DFT results

[r2SCAN] amorphous ternary oxide containing gallium and zinc in a mole ratio of 1 to 5, Zn atom (neighbours O at 1.97, 1.99 and 2.03 Å; nearest metal Zn at 2.54 Å; 4.5 Å from the defect) with the most spin in its sphere at an O vacancy holding one H (charge 0; as H on metal; the missing O was bonded to 2 Ga and 1 Zn; nearest metals Ga at 1.9 Å, Ga at 2.1 Å, Zn at 2.5 Å, Zn at 2.8 Å and Zn at 2.8 Å) (remark: not checked against measurements; a learned potential made the glass; it may ionize in a larger cell; the isotropic part lacks core polarization; this form is never the stable one in HSE06): contact hyperfine coupling to the Zn-67 nucleus = 380 MHz, smallest-magnitude ⁶⁷Zn A-tensor principal component = 368 MHz, principal ⁶⁷Zn HFCC (middle in magnitude) = 373 MHz, ⁶⁷Zn HFC tensor principal value of greatest magnitude = 399 MHz
[r2SCAN] amorphous ternary oxide containing indium and zinc in a mole ratio of 2 to 1, Zn atom (neighbours O at 1.92, 1.96 and 2.01 Å; nearest metal In at 2.73 Å; 1.93 Å from the defect) at an O vacancy with one H 2.6 Å away (charge 0; as H on metal; the missing O was bonded to 3 In and 1 Zn; the metals nearest to the vacant site are In at 1.8 Å, Zn at 1.9 Å, In at 2.2 Å, In at 2.7 Å and In at 3.4 Å) (remark: not checked against measurements; a learned potential made the glass; the structure isn't a minimum in HSE06; it may ionize in a larger cell; the isotropic part lacks core polarization; this form is never the stable one in HSE06): contact hyperfine coupling to the Zn-67 nucleus = 134 MHz, smallest-magnitude ⁶⁷Zn A-tensor principal component = 122 MHz, principal ⁶⁷Zn HFCC (middle in magnitude) = 128 MHz, ⁶⁷Zn HFC tensor principal value of greatest magnitude = 152 MHz
[LAK on r2SCAN geometries] amorphous ternary oxide containing gallium and zinc in a mole ratio of 2 to 1, Zn atom (neighbours O at 1.91, 1.94, 1.98 and 2.02 Å; nearest metal Zn at 2.94 Å; 4.19 Å from the defect) at an O vacancy (charge +1; the missing O was bonded to 2 Ga and 2 Zn; nearest metals Zn at 1.8 Å, Zn at 1.8 Å, Ga at 2.1 Å, Ga at 2.4 Å and Ga at 3.5 Å) (remark: not checked against measurements; a learned potential made the glass; the isotropic part lacks core polarization; this form is never the stable one in HSE06): contact hyperfine coupling to the Zn-67 nucleus = 24.6 MHz, smallest-magnitude ⁶⁷Zn A-tensor principal component = 23.6 MHz, principal ⁶⁷Zn HFCC (middle in magnitude) = 24.0 MHz, ⁶⁷Zn HFC tensor principal value of greatest magnitude = 26.3 MHz
[HSE06 on r2SCAN geometries] amorphous phase of In-Ga-Zn-O with 1:3:6 cation stoichiometry, Zn atom (neighbours O at 1.88, 1.93 and 1.98 Å; nearest metal Ga at 2.66 Å; 4.66 Å from the defect) with the most spin in its sphere at an O vacancy holding one H (charge 0; as H on metal; the missing O was bonded to 2 Ga and 1 Zn; nearest metals Ga at 1.7 Å, Zn at 2.0 Å, Ga at 2.3 Å, Zn at 3.2 Å and Ga at 3.3 Å) (remark: not checked against measurements; a learned potential made the glass; the isotropic part lacks core polarization; this form is never the stable one in HSE06): contact hyperfine coupling to the Zn-67 nucleus = 314 MHz, smallest-magnitude ⁶⁷Zn A-tensor principal component = 300 MHz, principal ⁶⁷Zn HFCC (middle in magnitude) = 301 MHz, ⁶⁷Zn HFC tensor principal value of greatest magnitude = 341 MHz